When tetragonal K₂LiScI₂Br₄ [#87] (+0.75% biaxial strain in the (110) plane) is calculated with r2SCAN, the lowest zone-centre optic mode frequency (negative when imaginary) is 12.69 1/cm, the direction-averaged optical dielectric constant is 3.445 and the direction-averaged n(0) is 1.856. When cubic Gd₃ScS [#221] is calculated with HSE06, the lowest zone-centre optic mode frequency (negative when imaginary) is 63.93 1/cm. When orthorhombic ordered Sn₀.₅Ge₂.₅Pb [#35] is calculated with r2SCAN, the lowest zone-centre optic mode frequency (negative when imaginary) is 32.43 1/cm. We ran PBEsol on SrCa4S5 [C2/m] and found that its lowest zone-centre optic mode frequency (negative when imaginary) is 101.5 1/cm, its direction-averaged optical dielectric constant is 5.139 and its direction-averaged n(0) is 2.267. When monoclinic WRuSiGe₃ [#8] is calculated with PBEsol, the lowest zone-centre optic mode frequency (negative when imaginary) is 117.4 1/cm. We ran PBEsol on Cu2HgPbS2Te2 [Fmm2] and found that its lowest zone-centre optic mode frequency (negative when imaginary) is 39.88 1/cm. We ran PBEsol on TiW5Al2C4 [P3m1] and found that its lowest zone-centre optic mode frequency (negative when imaginary) is 40.77 1/cm. When In5GaSb6 [P31m] is calculated with r2SCAN, the lowest zone-centre optic mode frequency (negative when imaginary) is 33.07 1/cm, the lattice thermal conductivity (κxx + κyy + κzz)/3 at 300 K is 10.24 W/m-K, the κL perpendicular to c at 300 K is 10.17 W/m-K, the κL along the c axis at 300 K is 10.39 W/m-K and the directionally averaged lattice thermal conductivity at 300 K without isotope scattering is 10.29 W/m-K.